Simulation summary

When the (11-20) surface of KTe (P63/mmc) (11.1 Å film) is calculated with PBEsol, the theoretical bandgap is 0.81 eV.
We ran PBEsol on the (100) surface of Hf2Zr3Rh3 (Immm) (6.8 Å film) and found that its theoretical bandgap is 0.00 eV.
When the (001) surface of Mn2Fe (C2/m) (11.2 Å film) is calculated with HSE06, the theoretical bandgap is 0.00 eV.
When the (110) surface plane of Zr<sub>4</sub>ZnIn intermetallic (C2/m) (14.5 Å film) is calculated with r2SCAN, the theoretical bandgap is 0.00 eV.
When Sc<sub>2</sub>NiAl intermetallic (P4/mmm) is calculated with HSE06, the theoretical bandgap is 0.00 eV.
We ran HSE12s on the (0001) surface plane of TiPt<sub>2</sub>Al<sub>4</sub> intermetallic (R-3m) (13.8 Å film) and found that its theoretical bandgap is 0.00 eV.
We ran PBEsol on LaYBi (P4/nmm) and found that its theoretical bandgap is 0.00 eV.
We ran PBEsol on a (311)-oriented L12 VRh<sub>3</sub> surface (4.5 Å film) and found that its theoretical bandgap is 0.00 eV.
When Cr<sub>4</sub>AgZnTe<sub>4</sub>Se<sub>4</sub> (Imm2) is calculated with r2SCAN, the theoretical bandgap is 0.00 eV.
We ran PBEsol+DMFT on a sheet of iron tantalum telluride FeTaTe<sub>3</sub> (P2<sub>1</sub>/m) (1 layer) and found that its theoretical bandgap is 0.00 eV.
When the calcium magnesium telluride Ca<sub>4</sub>MgTe<sub>5</sub> (R-3m) is calculated with HSE06, the theoretical bandgap is 2.32 eV.
When Zr<sub>4</sub>BTe<sub>4</sub> (C2/m) is calculated with N12, the theoretical bandgap is 0.00 eV.
We ran PBEsol on a (11-20) film of PdAuSnSb (about 8 Å thick, with Si for the outermost Sn) and found that its theoretical bandgap is 0.00 eV.
We ran HSE06 on the (110) surface plane of iridium gallium germanide IrGaGe<sub>2</sub> (Cmcm) (10.7 Å film) and found that its theoretical bandgap is 0.00 eV.
When NbMo2Se6 (Cm) is calculated with HSE06+D3(BJ), the theoretical bandgap is 0.00 eV.
We ran r2SCAN on the (110) surface plane of Ag<sub>5</sub>Cu<sub>2</sub> intermetallic (I4/mmm) (10.0 Å film) and found that its theoretical bandgap is 0.00 eV.
When a sheet of 2H-vanadium disulfide (P6<sub>3</sub>/mmc) (1 layer) is calculated with rev-vdW-DF2, the theoretical bandgap is 0.00 eV.
When a (010)-oriented ordered Ga<sub>0.8</sub>Al<sub>0.2</sub>P<sub>0.6</sub>Sb<sub>0.4</sub> surface (Cm) (8.1 Å film) is calculated with HSE06, the theoretical bandgap is 1.59 eV.
When the (11-20) surface of GaAl4AsSb4 (R3m) (8.6 Å film) is calculated with HISS, the theoretical bandgap is 1.61 eV.
We ran LDA on a (001)-oriented B19′ NiTi surface (18.6 Å film) and found that its theoretical bandgap is 0.00 eV. Experiment gives bulk NiTi (martensite, P21/m) a band gap of 0 eV (metallic, no gap).
We ran HISS on the (110) surface plane of Ir<sub>3</sub>Rh<sub>5</sub> intermetallic (P4/mmm) (9.5 Å film) and found that its theoretical bandgap is 0.00 eV.
When a (001) film of ScTiIr intermetallic (about 8 Å thick (on the ordered crystal's own axes), with Y for the outermost Sc) is calculated with HSEsol, the theoretical bandgap is 0.00 eV.
We ran HSE06 on the (010) surface of Ta3Al (Cmcm) (9.5 Å film) and found that its theoretical bandgap is 0.00 eV. As measured, bulk Ta3Al (phase not stated) has a band gap of 0 eV (metallic, no gap).
We ran r2SCAN on the Sn2Cu2Sm(100) surface (P4/nmm, No. 129) (4.4 Å film) and found that its theoretical bandgap is 0.00 eV.